DFT results

Task: estimate the r²SCAN+rVV10 result for FeTa2Te6 in P4/mmm, no. 123.
Answer: crystal density 8.56 g/cm³, energy relative to the most stable decomposition products 328 meV/atom, cohesive energy of the solid 4.07 eV per atom and DOS(E_F) 0.53 per eV per atom